Computed values

[r2SCAN with HSE06 band edges] Zr₃SiO₈ (I4̄2m, tetragonal), oxygen self-interstitial (Oᵢ): no. of unpaired e⁻ (charge +2) = 2